Simulation summary

Within hybrid DFT (HSE06), the (10-1) face of monoclinic CaLa2MoO6 [P21/c] (outermost layer O, subsurface O and O, from the bulk band edges) is found to have an electron affinity χ of 1.92 eV.
The (100) face of orthorhombic La2ZrS5 [Pnma] (outermost layer ZrS, subsurface 2 S, from the bulk band edges) was studied in DFT (r2SCAN), where its electron affinity χ equals 4.12 eV.